Calculated properties

According to hybrid DFT (HSE06), a neutral Sb-on-Ga antisite (site 4 of 5) in ordered GaP0.8Sb0.2 in Cm, No. 8 (vs. pure elements, 30 atoms/cell) (remark: doubtful: it includes the strain energy of another functional's geometry) has a formation energy of 3.04 eV.
According to DFT (r2SCAN), a neutral B interstitial in Cu2In in Fd-3m (24-atom cell, In-rich) has a formation energy of 2.66 eV.
According to PET-OMat-S (machine-learned potential), a neutral Ga vacancy (site 2 of 5) in Ga7MgSr2 in P-4m2, No. 115 (vs. pure elements, 30 atoms/cell) has a formation energy of 0.75 eV.
According to DFT (LDA), a neutral Te vacancy (site 4 of 5) in ordered Cd0.2Hg0.4Zn0.4Te in Cm, No. 8 (vs. pure elements, 30 atoms/cell) (remark: doubtful: it includes the strain energy of another functional's geometry) has a formation energy of 2.04 eV.
At the DFT-PBEsol level, a neutral Ga-on-vanadium antisite (site 1 of 2) in Ga6HfV6 in Immm, No. 71 (vs. pure elements, 26 atoms/cell) (remark: doubtful: it relaxed to a cell whose proportions differ from the given one's by over 8%) shows a formation energy of -0.11 eV.
At the r²SCAN+SOC level, a neutral Sr vacancy in SrYPt2Ga2 in C2/m (24-atom cell, from the pure elements) (remark: doubtful: it includes the strain energy of another functional's geometry) shows a formation energy of 3.55 eV.
According to DFT (r2SCAN), neutral interstitial F in Sc2Te3 in Immm, No. 71 (45-atom supercell, Te-rich conditions) (remark: doubtful) has a formation energy of -2.79 eV.
At the vdW-DF2 level, a neutral Cu vacancy in BiCuSn in F-43m, No. 216 (vs. pure elements, 24 atoms/cell) (remark: doubtful) shows a formation energy of -0.21 eV.
According to DFT-PBEsol, a neutral Cu vacancy in 2H-CuGaO2 in P63/mmc, No. 194 (vs. pure elements, 32 atoms/cell) has a formation energy of 1.20 eV.
According to DFT-PBEsol, a neutral Ge vacancy (next to 3 C) in ordered Ge1.5Si2.5C3 in Cm, No. 8 (vs. pure elements, 42 atoms/cell) has a formation energy of 2.34 eV.
At the DFT (LDA) level, the neutral Se self-interstitial in Pt3S2Se3Te in P3m1, No. 156 (vs. pure elements, 36 atoms/cell) (remark: doubtful: it includes the strain energy of another functional's geometry) shows a formation energy of 0.85 eV.
According to DFT (r2SCAN), a neutral As vacancy in ordered Ga0.25Al0.75P0.75As0.25 in Pm, No. 6 (vs. pure elements, 32 atoms/cell) has a formation energy of 4.06 eV.
According to r²SCAN+D4, a neutral S-on-Se antisite in SrCaSSe in R3m (28-atom cell, from the pure elements) has a formation energy of -0.34 eV.
According to hybrid DFT (HSE06), a neutral Be vacancy in AlBeGaSe4 in I-4, No. 82 (vs. pure elements, 56 atoms/cell) has a formation energy of 3.26 eV.
At the DFT-PBEsol level, a neutral Au-on-Cu antisite (next to 2 Au, 6 Cu and 4 Ga) in AuCu5Ga2 in I4/mmm, No. 139 (vs. pure elements, 32 atoms/cell) shows a formation energy of 0.16 eV.
According to vdW-DF-C09, a neutral Sc-on-Zn antisite (site 1 of 2) in BiO6ScZn2 in R3, No. 146 (vs. pure elements, 40 atoms/cell) (remark: doubtful: it includes the strain energy of another functional's geometry) has a formation energy of -5.82 eV.
At the DFT-PBEsol level, a neutral Ga-on-Y antisite in Cu4Ga3PtY2 in P-4m2, No. 115 (vs. pure elements, 30 atoms/cell) shows a formation energy of 2.83 eV.
According to DFT-PBEsol, a neutral Ti vacancy (site 7 of 9) in Si3Ti13 in Pmm2, No. 25 (32-atom supercell, Si-rich conditions) has a formation energy of 1.18 eV.
At the hybrid DFT (HSE06) level, a neutral Al vacancy in Al2Au2Y in I4/mmm, No. 139 (vs. pure elements, 25 atoms/cell) (remark: doubtful: it includes the strain energy of another functional's geometry) shows a formation energy of 1.76 eV.
At the DFT-PBEsol level, a neutral Ga vacancy (next to 2 Ga) in La3Ga3Ge in Imm2 (35-atom cell, from the pure elements) shows a formation energy of 2.21 eV.
At the DFT-PBEsol level, neutral interstitial Ar in CuF11NaZr2 in P-1, No. 2 (vs. pure elements, 30 atoms/cell) shows a formation energy of 1.51 eV.
According to hybrid DFT (HSE06), the neutral La self-interstitial in LaNbO8Zr2 in I-4, No. 82 (vs. pure elements, 24 atoms/cell) (remark: doubtful: it includes the strain energy of another functional's geometry) has a formation energy of 3.95 eV.
According to DFT-PBEsol, a neutral As interstitial in Sc4As3S in Cmmm (32-atom cell, from the pure elements) has a formation energy of 3.92 eV.
According to MS2, the neutral Te self-interstitial in Ge5SnTe6 in Cm, No. 8 (vs. pure elements, 36 atoms/cell) (remark: doubtful: it includes the strain energy of another functional's geometry) has a formation energy of 1.64 eV.
At the DFT-PBEsol level, a neutral Zr vacancy (13-fold site) in AgZnZr4 in P4/mmm, No. 123 (vs. pure elements, 24 atoms/cell) shows a formation energy of 2.28 eV.
According to DFT-PBEsol, a neutral In-on-Au antisite (site 3 of 7) in Au12CuIn3 in Amm2 (32-atom cell, from the pure elements) has a formation energy of -0.25 eV.
At the WC level, a neutral C-on-Si antisite (4-fold site) in C3Si5 in I-42m, No. 121 (32-atom supercell, C-rich conditions) (remark: doubtful: it includes the strain energy of another functional's geometry) shows a formation energy of -1.23 eV.
According to SCAN, a neutral Sc-on-Y antisite in Ge2Nb2ScY in P4mm, No. 99 (vs. pure elements, 24 atoms/cell) (remark: doubtful: it includes the strain energy of another functional's geometry) has a formation energy of 0.09 eV.
At the r²SCAN+rVV10 level, a neutral Sn-on-Mg antisite (14-fold site) in Ag2Mg4PdSn in R-3m, No. 166 (vs. pure elements, 32 atoms/cell) shows a formation energy of 0.59 eV.
At the DFT (LDA) level, a neutral N vacancy (2-fold site) in Al2In4N3P3 in Cm, No. 8 (vs. pure elements, 36 atoms/cell) (remark: doubtful: it includes the strain energy of another functional's geometry) shows a formation energy of 2.61 eV.
According to BLYP, a neutral Se-on-Ge antisite in Y4GeSnSe2 in I-4m2 (32-atom cell, from the pure elements) (remark: doubtful: it includes the strain energy of another functional's geometry) has a formation energy of -2.10 eV.
According to SevenNet-l3i5 (machine-learned potential), a neutral Al vacancy (site 3 of 4) in Al9MoPtW in P312, No. 149 (vs. pure elements, 36 atoms/cell) has a formation energy of 1.43 eV.